Computed values

At the r2SCAN level, a silver dopant on a gold site in B11 AuTi (space group P4/nmm) (6.25% Ag-doped) shows a D(E) averaged from about 0.4 eV below to about 0.4 eV above EF of 0.533 states/eV per atom.